Formula & Space group & Case & Functional & Result \\
\hline
monoclinic HZO (HfZrO₄) & Pc, monoclinic & substitutional gallium on the hafnium site neighboring substitutional yttrium on the hafnium site, ordered mixed crystal & r²SCAN & (-2/-1) charge transition level above the VBM 0.45 eV \\
rhombohedral K2Sn2O3 & R-3m & (01-12) surface, ending in half a plane of K2O over Sn2O2 & r²SCAN & E_surf 0.59 J/m2 \\